First-principles data

Within r²SCAN, an O atom (bonded to 1 In, 1 Ga and 1 Zn; 2.77 Å from the defect) at interstitial H (charge -1; as H on metal; nearest metals In at 1.8 Å, Zn at 2.1 Å, In at 2.8 Å, Ga at 3.1 Å and Zn at 3.3 Å) in amorphous InGaZnO4 (cooled at 270 K/ps) (remark: such values missed their lab check; a learned potential made the glass; usually not the lowest form at this charge; includes a lasting rearrangement of the glass) is found to have a ¹⁷O quadrupole coupling constant (C_Q) of -3.22 MHz and an EFG asymmetry parameter η of 0.82.
The reaction O-H* + SiH3Me → O-SiH2Me* + H2 (SiH3Me = methylsilane) on amorphous SiO₂ film surface with an areal OH density of 4.1/nm² (slab cell with a surface area of 1.45 nm²) was studied in r2SCAN+rVV10 (remark: one patch of a glass that a learned potential made; the slab has a lower form), where its lower bound on the imaginary frequency of the transition state equals 870 cm-1 and its ZPE(TS) − ZPE(separated reactants) equals -0.09 eV.